DFT results

Cu2Ga2W3MoO16 (Pc) by hybrid DFT (HSE06) -> E_f -1.8 eV atom⁻¹
LiBa2ScSi2 (0 0 1) (P-4m2) by DFT (r2SCAN) -> surface formation energy 0.3 J/m^2
Mg11Mo12O48 (P-1) by r2SCAN+U -> magnetic moment 0.0 Bohr magnetons per atom
Lu5Tl4B8 (R-3m) by r2SCAN+rVV10 -> magnetic moment 0.0 Bohr magnetons per atom